Calculated properties

We ran r2SCAN+rVV10 on an adsorbed Al monomer on Ta(110) stretched biaxially by 1.5% and found that its nearest-neighbour distance to Ta at the preferred adsorption site is 2.61 angstrom, its adsorption height at the most stable site, measured from the clean surface's topmost atom is 1.82 angstrom, its Bader charge at the lowest-energy site is 0.14 e and its unsigned Hirshfeld spin moment of the adatom in its ground-state adsorption site is 0.00 μ_B.
We ran rev-vdW-DF2 on an individual Zr adatom on the bare Ta-terminated (0001) face of θ-phase TaN and found that its nearest-neighbour distance to Ta at the preferred adsorption site is 2.81 angstrom, its adsorption height at the most stable site, measured from the clean surface's topmost atom is 2.18 angstrom, its Bader charge at the lowest-energy site is 0.47 e and its unsigned Hirshfeld spin moment of the adatom in its ground-state adsorption site is 1.12 μ_B.